Simulation summary

Q: What does RPBE//rev-vdW-DF2 give for the surface reaction H2(ad) → 2 H(ad) on Mo(110) with coadsorbed cyclopentadienyl at 2.3 nm⁻² (1.75 nm² surface supercell) (remark: not checked against measurements; an adsorbed state may be short-lived)?
A: The ΔEr (each adsorbed species calculated separately) is -0.99 eV.

Q: What does rev-vdW-DF2 give for the elementary step Ru(OH)* + * → Ru* + OH* on Ru(10-15) (remark: this method puts whole depositions too far uphill)?
A: The ΔEr (each adsorbed species calculated separately) is -0.08 eV.